DFT results

Task: estimate the DFT-r2SCAN result for RbCoW2O8 (C2/m).
Answer: maximum local spin moment 3.120 Bohr magnetons

Q: What does DFT-PBEsol give for TaGe (P63/mmc)?
A: The mass per unit volume is 12.76 g/cm^3, the mean nearest-neighbour (NN) spacing is 2.703 Å, the length of lattice vector a is 3.046 Å, the c-axis lattice parameter is 8.209 Å and the average distance from the Ta site to its 6 nearest neighbors is 2.703 Å.